First-principles data

## (11-20) hexagonal NiIr3 surface (space group P-6m2), thickness t = 4.0 Å
BLYP results
calculated band-gap energy: 0.0 eV

## MoNb, film, in (110) orientation,, approximately 9 Å thick
BEEF-vdW results
work function: 4.6 eV